First-principles data

Crystal & Symmetry & Method & E_form [eV per atom] \\
\hline
BCo2LaP & I4mm & r2SCAN & -0.71 \\
AgBiO8Se2 & I-4 & r2SCAN & -0.80 \\
La3NiPt3 & Imm2 & r2SCAN & -1.03 \\
Al4Ni2Sc5 & Pbam & r2SCAN & -0.57 \\